{"compound": "wurtzite gallium nitride", "space_group": "P63mc", "system": "(N_i + Fe_Ga) complex, charge +1, spin 5/2, about C1 symmetry, nucleus: Ga with 4 N at 1.93 to 1.96 Å, 3.17 Å from the atom with the most spin", "method": "PBEsol on HSE06 geometries", "remark": "a state with opposed spins is lower; not HSE06's ground state; the isotropic part lacks core polarization", "isotropic ⁶⁹Ga hyperfine coupling a [MHz]": 8.52, "axial ⁶⁹Ga hyperfine coupling b (A∥ = a + 2b) [MHz]": 1.13}
{"compound": "monoclinic gallium(III) oxide", "system": "(O_i + Ti_Ga) complex, charge 0, spin 1/2, on the Ga site with 6 O at a mean 2.00 Å, about C1 symmetry, nucleus: Ga with 6 O at 1.88 to 2.14 Å, 3.35 Å from the atom with the most spin", "method": "DD-PBE0 on HSE06 geometries", "remark": "this charge is never the stable one; the isotropic part lacks core polarization", "isotropic ⁶⁹Ga hyperfine coupling a [MHz]": -30.2, "axial ⁶⁹Ga hyperfine coupling b (A∥ = a + 2b) [MHz]": 1.29}